First-principles data

HSE predicts that nitrogen on the oxygen site with added hydrogen near the interface of a-Al2O3 on a-In3GaZn2O8 (6.9 Å into the amorphous In3GaZn2O8 from interface 1) (remark: one site in one model; a metastable level; the glass itself may hold the carrier; includes a wider rearrangement of the stack; its depth differs with its charge; this method missed its lab check) has a (+3/+2) charge transition level above the VBM of amorphous In3GaZn2O8 of 1.70 eV.
HSE gives interstitial Ir in α-Al2O3 (R-3c) (charge 0, spin 1/2, about C1 symmetry, nucleus: O with 3 Al at 1.84 to 1.88 Å and 1 Ir at 2.01 Å, 2.01 Å from the atom with the most spin) (remark: this charge is never the stable one) a ¹⁷O hyperfine coupling (A_xx + A_yy + A_zz)/3 of -27.2 MHz, an anisotropic part b of the ¹⁷O hyperfine interaction (A∥ = a_iso + 2b) of -11.0 MHz, a nuclear quadrupole coupling constant of ¹⁷O of -4.03 MHz, an EFG asymmetry (V_xx − V_yy)/V_zz of 0.25, a spin density integrated over the atom's Voronoi cell of 0.058 electrons and a N_s↑ − N_s↓ in the atom's PAW sphere of 0.003 electrons.
harmonic transition-state theory on RPBE//rev-vdW-DF2 predicts that the reaction MoCp2Cl2* → Mo(cyclo[CCHCHCHCH])CpCl2* + H* on Mo(110) precovered with 1.7 (Cp) per nm² (1.75 nm² cell) (remark: an adsorbed state may be short-lived; the barrier may be too low, as DFT didn't follow the whole path; may be too fast, as any rise to the separated fragments isn't counted) has a lg(k_fwd/s⁻¹) at 200 °C of 8.3, a lg(k_fwd/s⁻¹) at 300 °C of 9.1 and a lg(k_fwd/s⁻¹) at 400 °C of 9.7.
PBEsol on HSE06 geometries predicts that Si on N's site next to Ti on Si's site in β-Si3N4 (P63/m) (charge +2, spin 3/2, on the N site with 3 Si at a mean 1.74 Å, about Cs symmetry, nucleus: Ti with 5 N at 2.34 to 2.75 Å and 3 Si at 2.56 to 2.66 Å, part of the defect and with the most spin) (remark: transition-metal guests' couplings missed their lab check; the ground state is unsure; the orbital term is left out, and may be large) has a ⁴⁷Ti anisotropic hyperfine coupling b (A∥ = a + 2b) of 0.74 MHz.
r²SCAN+rVV10 with HSE06 band edges + a hydrogenic model with r²SCAN's band mass predicts that interstitial Si in rock-salt PbSe (Fm-3m) (in the growth that favours it most, with chemical potentials relative to the elements of 0 eV for Si) (remark: a lower state may be missing; not checked against measurements) has a formation energy (charge +1, Fermi level at VBM) of 2.00 eV and a formation energy (charge 0, Fermi level at VBM) of 2.72 eV.
HSE gives interstitial H near the interface of SiO2 on Si(001) (model 2) (7.0 Å into the Si from interface 2, bonded to 2 Si at charge +1, bonded to 1 Si at charge -1) (remark: one site in one model; a metastable level; this method missed its lab check) a vertical charge transition level above the Si VBM (charge +1 → 0) of 0.92 eV, an E_relax after vertical transition (+1 → 0) of 0.07 eV, a vertical charge transition level above the Si VBM (charge 0 → +1) of 0.77 eV, an E_relax after vertical transition (0 → +1) of 0.08 eV and a mass-weighted displacement ΔQ between charge states +1 and 0 of 1.0 amu^½ Å.
r²SCAN+rVV10 gives a shorted capacitor of wurtzite Al0.67Sc0.33N (0001) between Pt(111) electrodes (8 cation planes thick, ordered alloy with zigzag chains of the rarer cation, fcc Pt strained to fit the film, single domain, with 1/3 F added for each outermost cation at its top interface, polarized toward the top interface) (remark: not checked against measurements) a P_⊥(mid-film)/P_⊥(bulk) of 95 %.
rev-vdW-DF2 gives a bilayer of WSiGeN4 (N-Si-N-W-N-Ge-N from the bottom) on WSiGeN4 (N-Ge-N-W-N-Si-N from the bottom) in AbBcBbA BcCaCcB stacking (sites lettered from the bottom, anions in capitals) (remark: not checked against measurements) a vdW gap d_vdW (atomic plane to atomic plane) of 2.990 angstrom, a Δφ (electrostatic potential in vacuum, above minus below) of 168.7 mV, a rigid-layer shear (C) mode frequency of 14.7 cm⁻¹, a rigid-layer breathing mode frequency of 25.5 cm⁻¹ and an avg. ESP at upper-layer atoms minus avg. ESP at lower-layer atoms of 165.0 mV.
HISS predicts that a Li–vacancy defect pair (Li_i–V_Ge) in diamond-cubic germanium (net spin 1 μB at charge -2 and 0 μB at charge -3) has a mass-weighted displacement ΔQ between charge states -2 and -3 of 3.39 amu^½ Å and a largest shift in atomic position between the relaxed -2 and -3 charge states of 0.32 angstrom.
BEEF-vdW on rev-vdW-DF2 geometries predicts that an ordered monolayer of the amine C18H39N (R-NH2 → RNH2*, R = octadecyl) on pristine AlN(10-10) (remark: not checked against measurements; a small difference, which magnifies errors; at one density or more, protons moved, so the layer isn't quite the equation's product) has a reaction energy per additional molecule as coverage goes from 2.59 to 3.24 nm⁻² (negative if favourable) of -3.2 eV and a reaction energy per additional molecule as coverage goes from 3.24 to 4.32 nm⁻² (negative if favourable) of -2.5 eV.
r²SCAN on r²SCAN+rVV10 geometries gives the reaction Si-H + HBr → Si-Br + H2 of one molecule with one Si-H bond in hydrogenated amorphous silicon carbide (SiC:H) with 42% H (modelled as Si40C44H60) (at one 1.49 Å bond picked for a low transition state, with the attacked Si bonded to 1 H and 3 C, and the leaving H to 1 Si) (remark: the same calculation in r2SCAN+rVV10 missed its lab check on reaction energies; the glass is a bond-switching model) a reaction energy ΔE (from the isolated molecule and bare glass, byproduct released as gas, negative if favorable) of -0.48 eV.
LAK ΔSCF on r²SCAN geometries gives an O atom (neighbours Ga at 1.91 Å (which has 4 O), Zn at 1.94 Å (4 O), Zn at 1.99 Å (3 O), Zn at 2.13 Å (4 O); 2.28 Å from the defect) at an O vacancy (charge +2; the missing O was bonded to 1 Ga and 3 Zn; nearest metals Zn at 2.2 Å, Zn at 2.3 Å, Zn at 2.3 Å, Ga at 2.7 Å and Zn at 3.2 Å) in In-Ga-Zn oxide (amorphous, 1:1:2 metal atomic ratio) (remark: not checked against measurements; a learned potential made the glass; without the cell's charged background, about 0.2 eV higher per unit of positive charge) an O 1s XPS binding energy shift vs. the mean over O atoms in the defect-free film of 0.72 eV.
r²SCAN-D4/SMD//B3LYP-D4 gives cleavage of the ring Si-Si bond SiH2-SiH2 of SiH2(SiH2)5 by aqueous F⁻ (amorphous silicon cluster model) (3 further explicit waters, etchant at 1 mol/L, an alternative to the lowest path found, associative path) (remark: this method missed its lab check; rough, as a constrained structure stands in for a saddle) a Gibbs free energy barrier at 25 °C (largest rise from the reactants or any preceding minimum) of 96.4 kJ mol⁻¹.
rev-vdW-DF2//r²SCAN+rVV10 predicts that the removal of one surface atom as SiI2(g) on Si(110):H, one H on each top Si atom, after substituting I for 4.8 H per nm² (1.25 nm² cell) (remark: not checked against measurements; an upper bound) has a ΔE_removal at the most favorable site found, with any ligands drawn from the surface of 3.97 eV.
PBE0-D3(BJ)//ωB97X-D3(BJ) gives the gas-phase reaction ZnCl2 + (CH3)3CNH2 → Zn((CH3)3CNH)Cl + HCl a molar reaction enthalpy Δ_rH at T = 298 K of 102.4 kJ mol⁻¹.
r²SCAN+rVV10 predicts that one F atom on free-standing graphene with a divacancy whose 4 rim atoms are replaced by N (where it lands) (remark: the spin state depends on the k-mesh) has a total spin moment M_s of 1 Bohr magnetons.
r²SCAN predicts that a Zn atom (with a share of the trapped electrons; neighbours O at 2.00, 2.01 and 2.03 Å; nearest metal Zn at 2.61 Å; 1.9 Å from the defect) at an O vacancy (charge 0; the missing O was bonded to 4 Zn; nearest metals Zn at 1.6 Å, Zn at 1.9 Å, Zn at 1.9 Å, Zn at 3.0 Å and In at 3.6 Å) in In-Ga-Zn oxide (amorphous, 1:1:4 metal atomic ratio) (remark: a learned potential made the glass) has a gain ΔN_s in sphere-integrated s-state occupation, referenced to the same atom in the defect-free system of 0.05.
r²SCAN-D4/SMD//B3LYP-D4 with 12 explicit outer waters predicts that the dissociation of [TeO(H3SiO4)(OH)4]⁻ into [TeO2(H3SiO4)(OH)3]²⁻ and H⁺ in water (ligand, in any protonation state: silicate) (remark: the same calculation in ωB97M-V/SMD missed its lab check; the method's mean absolute error on like measurements is 2.6 log units) has an acidity constant pK_a at 25 °C of 4.0.
PBEsol ΔSCF on r²SCAN+rVV10 geometries gives a Ti atom (in C12H21O2Ti; bonded to 2 O and 5 C, and to O of the surface) of the adsorbed product of the step O-H* + Ti(C5Me5)(OMe)3 → O-Ti(C5Me5)(OMe)2* + MeOH on hydroxylated anatase TiO2(001), with 4.7 terminal OH per nm² (coverage 0.78 per nm²) (remark: its lab check passed, but had no case like this; the real surface's full reconstruction is left out; its calibration, in a metal, may not carry over; the product may have lower forms; less sure for a transition metal in a compound) a Ti 2p3/2 core-level binding energy (CLBE, from the surface's pre-adsorption vacuum level, aligned to one measured peak) of 461.70 eV.
r²SCAN predicts that the N-decorated V_O near the interface between Al2O3 and cation-terminated In0.5Ga0.5As(001) (0.1 Å into the In0.5Ga0.5As from interface 1, the upper cation-terminated (001) face of In0.5Ga0.5As against Al2O3) (remark: one site in one model; shallow levels aren't counted; includes a wider rearrangement of the stack) has a lowest-energy charge state over the entire In0.5Ga0.5As bandgap of 1 e.
HSE06-D3(BJ)//r²SCAN+rVV10 predicts that the ligand transfer F* + HI → I* + HF, which hands I to a top In atom (originally bonded to 6 F) on (01-12)-oriented InF3 surface (1.17 nm² cell) (remark: not checked against measurements) has an adsorption energy before reaction (negative if bound) of -0.40 eV, an E_rxn, isolated reactants to isolated products of -0.82 eV, a reaction energy from the separated reactants to the adsorbed products, before desorption of -1.23 eV and a ΔE_des of the gaseous product of 0.41 eV.
rev-vdW-DF2 gives TaCl5 adsorbed at the bare TiN(111) surface terminated by Ti atoms (coverage 1.08 per nm², intact) (remark: at best metastable, as a reacted form is lower in r2SCAN+rVV10) a shortest bond from adsorbate Ta to surface Ti of 2.65 angstrom.
rev-vdW-DF2//r²SCAN+rVV10 gives the reaction W(CO)6 → W(CO)5* + CO* (dissociative adsorption) on clean (110) surface of W (1.13 nm² cell) (remark: r2SCAN+rVV10 missed its lab check on barriers; a barrierless path may exist; a higher saddle may lie on the way; a lower path may exist; the saddle covers only a later part of the step; the saddle covers only part of the step) an activation energy of the reverse reaction of 0.56 eV.
r²SCAN gives Cu substituting for Ni at the Σ5 (310)[001] symmetric tilt grain boundary in fluorite NiSi2 (one solute atom per 0.92 nm²) (remark: not checked against measurements) an impurity segregation energy at the most favourable site with respect to a substitutional lattice site in bulk NiSi2 (negative = exothermic) of -1.45 eV.